Calculated properties

cubic barium zirconium oxide by r²SCAN → crystal density 6.18 g/cc, formation energy ΔE_cp relative to the most competing phases -52 meV atom⁻¹, cohesive energy (E_coh) 6.85 eV atom⁻¹; vs experimental value: density 6.26 g/cm³ (pycnometry)
rock-salt scandium monoantimonide by r²SCAN → crystal density 5.44 g/cc, formation energy ΔE_cp relative to the most competing phases -209 meV atom⁻¹, cohesive energy (E_coh) 4.41 eV atom⁻¹, DOS at the Fermi level 0.14 per eV per atom; vs experimental value: cohesive energy 774 kJ/mol (heats of formation)
hexagonal Pd2Ge (space group P-62m) by r²SCAN → crystal density 10.50 g/cc, formation energy ΔE_cp relative to the most competing phases -65 meV atom⁻¹, cohesive energy (E_coh) 4.55 eV atom⁻¹, DOS at the Fermi level 0.21 per eV per atom; vs experimental value: density 10.69 g/cm³ (Fe2P type, X-ray density)
Lu2 O5 Ti1 (space group Cmcm, #63) by r²SCAN → crystal density 7.15 g/cc, formation energy ΔE_cp relative to the most competing phases 64 meV atom⁻¹, cohesive energy (E_coh) 7.08 eV atom⁻¹
Ge4 O9 Sr1 (space group C2, #5) by r²SCAN → crystal density 4.94 g/cc, cohesive energy (E_coh) 5.14 eV atom⁻¹
Fe2 O1 S2 Sr1 (space group Pmmn, #59) by r²SCAN → crystal density 4.13 g/cc, formation energy ΔE_cp relative to the most competing phases -7 meV atom⁻¹, cohesive energy (E_coh) 4.80 eV atom⁻¹
Co1 Mg2 O8 V2 (space group Cmce, #64) by r²SCAN+U → crystal density 3.91 g/cc, formation energy ΔE_cp relative to the most competing phases -3 meV atom⁻¹
yttrium orthoscandate (space group P63cm, #185) by r²SCAN → crystal density 4.52 g/cc, formation energy ΔE_cp relative to the most competing phases 24 meV atom⁻¹, cohesive energy (E_coh) 7.18 eV atom⁻¹; vs experimental value: YScO3 (perovskite, Pnma): density 4.931 g/cm³ (from unit-cell volume)
Cl4 Cu1 Ga1 (space group P-42c, #112) by r²SCAN+rVV10 → crystal density 3.23 g/cc, formation energy ΔE_cp relative to the most competing phases -34 meV atom⁻¹, cohesive energy (E_coh) 3.22 eV atom⁻¹
B1 Li1 Si1 (space group F-43m, #216) by r²SCAN → crystal density 2.45 g/cc, formation energy ΔE_cp relative to the most competing phases 38 meV atom⁻¹, cohesive energy (E_coh) 4.32 eV atom⁻¹
N1 Sc2 (space group R-3m, #166) by r²SCAN+rVV10 → crystal density 3.63 g/cc, formation energy ΔE_cp relative to the most competing phases 52 meV atom⁻¹, cohesive energy (E_coh) 5.87 eV atom⁻¹, DOS at the Fermi level 0.74 per eV per atom
F6 Mg1 Pd1 (space group R-3, #148) by r²SCAN → crystal density 4.24 g/cc, formation energy ΔE_cp relative to the most competing phases -69 meV atom⁻¹, cohesive energy (E_coh) 3.74 eV atom⁻¹; vs experimental value: density 4.21 g/cm³ (LiSbF6 type, X-ray)